Simulation summary

ScCdInO4 [R3m, #160] by r²SCAN0 -> calculated VBM–CBM gap 3.69 eV
ZnSiN2 (zinc silicon nitride) [R3m, #160], in the ZnGeN2 lattice by DFT-LDA -> frequency of the lowest Γ-point optical mode (negative values denote imaginary frequencies) 172.9 cm-1
InB2Sb2As [Imm2, #44] by DFT (PBEsol) (remark: without LO-TO splitting) -> highest optical phonon frequency at Γ 593 cm-1
CsPbI3 [Pm-3m], on the lattice of CsPbBr3 by vdW-DF2 -> isotropic Poisson ratio (VRH) 0.360